BEEF-vdW on rescaled rev-vdW-DF2 geometries gives interstitial O in the Ru(0001) subsurface (oxygen overlayer of 10.5 atoms/nm² (6 per cell), most loosely bound atom at its most stable interstitial site within a depth of 2.15 Å, others left adsorbed) (remark: the same calculation in rev-vdW-DF2 missed its lab check on pure metals) a ΔE relative to on-surface O of 2.44 eV.

r2SCAN+rVV10 on rescaled rev-vdW-DF2 geometries gives subsurface interstitial O under the Al-terminated NiAl(100) surface (1.5 O atoms/nm², most stable site up to 2.15 Å deep) (remark: the same calculation in rev-vdW-DF2 missed its lab check on pure metals) a ΔE relative to on-surface O of 2.98 eV.

BEEF-vdW on rescaled rev-vdW-DF2 geometries predicts that Co/Si-terminated CoSi₂(110) with O in a subsurface interstitial position (oxygen overlayer of 9.9 atoms/nm² (8 per cell), most loosely bound atom at its most stable interstitial site within a depth of 2.15 Å, others left adsorbed) (remark: the same calculation in rev-vdW-DF2 missed its lab check on pure metals; metastable, as a structure with a displaced host atom lies lower) has a ΔE relative to on-surface O of 1.04 eV.

r2SCAN+rVV10 on rescaled rev-vdW-DF2 geometries predicts that interstitial O beneath the mixed Si/Ti-terminated (131) surface of C54 TiSi₂ (axes a < b < c, the most weakly bound atom of an adsorbed layer of 5.4 O atoms/nm² (4 per cell), with the others left on the surface, most stable site 2.15 to 4.3 Å deep) (remark: the same calculation in rev-vdW-DF2 missed its lab check on pure metals) has a ΔE relative to on-surface O of 2.71 eV.

r2SCAN+rVV10 on rescaled rev-vdW-DF2 geometries predicts that subsurface interstitial O under the Si/Ti-terminated TiSi(210) surface (axes b < c < a, the most weakly bound atom of an adsorbed layer of 5.1 O atoms/nm² (5 per cell), with the others left on the surface, most stable site up to 2.15 Å deep) (remark: the same calculation in rev-vdW-DF2 missed its lab check on pure metals) has a ΔE relative to on-surface O of 1.40 eV.